DFT results

crystal & space group & method & remark & result \\
\hline
K3YU2Se6 & C2/m & r2SCAN+rVV10 shifted to the HSE06 gap & - & static index of refraction (electronic only) 2.52; high-frequency dielectric constant 6.37; refractive index at 589 nm 2.18; static electronic birefringence 0.517; 589 nm birefringence 0.201; E_onset (direct absorption, α = 1/μm) 1.26 eV \\
CoO2 & Pnma & r2SCAN+U & - & calculated minimum direct band gap 0.71 eV \\
wurtz-stannite Cu2MnSiSe4 & - & DFT-r2SCAN & - & electric field gradient Vzz at Cu -1.49 ×10²¹ V/m²; copper electric field gradient (EFG) asymmetry parameter 0.83; unsigned quadrupole coupling constant (QCC) of Cu 7.91 MHz; frequency of the uppermost Cu NQR line 4.39 MHz; electric field gradient Vzz at Mn 1.60 ×10²¹ V/m²; manganese electric field gradient (EFG) asymmetry parameter 0.06 \\
Ti2Ni2Sn & P4/mbm & DFT-r2SCAN & - & unsigned quadrupole coupling constant (QCC) of Ni 11.3 MHz; frequency of the uppermost Ni NQR line 5.66 MHz; electric field gradient Vzz at Sn 11.7 ×10²¹ V/m²; tin electric field gradient (EFG) asymmetry parameter 0.00 \\
Sc2SeS & P63/mmc & DFT-r2SCAN & - & wavelength of the reflectance dip 390 nm; reflectance at the local minimum of the reflection spectrum 14 % \\
Y2NiIr3P4 & P-4m2 & DFT-r2SCAN & metallic, and in good metals electrons carry most of the heat & K/G 3.50; longitudinal wave velocity 5.10 km/s; transverse wave speed cT 2.32 km/s; Debye velocity 2.61 km/s; Debye temperature (ΘD) 310 K; κph,min 0.86 W/m·K \\
Sr2Au4ZnGa3 & P-4m2 & DFT-r2SCAN & - & bulk modulus B 78 GPa \\
RbLi2Ga2(BO3)3 & P2/c & r2SCAN + spin-orbit coupling & - & electronic band gap at the r2SCAN+SOC level 4.59 eV \\
YAgSeS & Cmm2 & DFT-r2SCAN & - & electron effective mass for density of states calculations 0.44 mₑ; effective density of states in the conduction band at 300 K 7.3e+18 cm^-3; CB1–CB2 separation 0.39 eV; effective mass of holes 0.63 mₑ; hole DOS mass mdh 0.62 mₑ; effective DOS Nv (T = 300 K) 1.2e+19 cm^-3 \\
C22H24Cl2Cu2F2N4O12 & P-1 & r2SCAN+rVV10 & - & electric field gradient Vzz at Cu -5.00 ×10²¹ V/m²; copper electric field gradient (EFG) asymmetry parameter 0.81; unsigned quadrupole coupling constant (QCC) of Cu 26.6 MHz; frequency of the uppermost Cu NQR line 14.7 MHz; electric field gradient Vzz at Cl 0.49 ×10²¹ V/m²; chlorine electric field gradient (EFG) asymmetry parameter 0.10 \\
Np2ClF6 & Immm & DFT-r2SCAN & - & ΔHf -3.8 eV atom⁻¹ \\
CaNi2Ge2 & I4/mmm & DFT-r2SCAN & - & colour parameter L* 68; a* 5; colour coordinate b* -3; chroma in the CIE L*a*b* colour space 6 \\